- (100)-oriented Ag2CdSiTe4 surface (I-42m), 12.5 Å film: HSE06 surface energy 0.42 J/m2
- Zr2Sn3S10 (P-3m1), point defect Bi_Sn (site 2 of 2), 1 in 9: LDA (remark: doubtful) net spin moment of the cell 0.000 μB, largest spin moment on one atom 0.000 μB
- Rh2Pd3, (0001) film, about 11 Å thick ({111} on the underlying cubic axes), with Cu for the outermost Rh: PBEsol mean distance to the nearest neighbour 2.606 Å, height between the outermost atoms 8.665 Å, distance from a replaced site to the nearest atom of the rest of the film 2.579 Å
- Sn6Si5C (Cm): PET-OMat-S (machine-learned potential) volume 25.7 Å³/atom
- Sn6Ge5Si (P3m1), point defect Ga_Sn (site 4 of 6), 1 in 24: r²SCAN+D3(BJ) substitution energy -0.38 eV
- Y2Ni2Ga (Immm), (010) surface, 7.9 Å film: r²SCAN+rVV10 density of states within about 0.2 eV of the Fermi level 0.843 states/eV per atom
- H8CdCuO4Cl4 (P-1), point defect V_H^0 (site 3 of 4), 36-atom cell: HSE06 calculated gap between filled and empty levels 1.789 eV, net spin moment of the cell 1 μB, largest spin moment on one atom 0.731 μB
- (010)-oriented TaNbNi2Al4 surface (Cm), 7.5 Å film: r2SCAN mean distance to the nearest neighbour 2.483 Å, distance between the film's outermost nuclei 6.151 Å, shortest distance between two atoms 2.381 Å